Calculated properties

formula	space group	system	functional	volume [Å³/atom]
Cd$_{2}$ZnSeTe$_{2}$	Imm2	(100)-plane biaxial strain: +2%	SevenNet-0 (machine-learned potential)	32.4